DFT results

gaseous TiCl2(NH2)2, name: diamidodichlorotitanium
functional: binary-encounter-Bethe (BEB) theory on Hartree-Fock orbitals with an ωB97M-V threshold
remark: not checked against measurements; Hartree-Fock's electronic state may differ from DFT's
electron-impact ionisation rate coefficient for Maxwellian electrons at kT = 2 eV: 2.6e-16 m³/s
electron-impact ionisation rate coefficient for Maxwellian electrons at kT = 3 eV: 2.4e-15 m³/s
electron-impact ionisation rate coefficient for Maxwellian electrons at kT = 5 eV: 1.7e-14 m³/s
electron-impact ionisation rate coefficient for Maxwellian electrons at kT = 10 eV: 9.6e-14 m³/s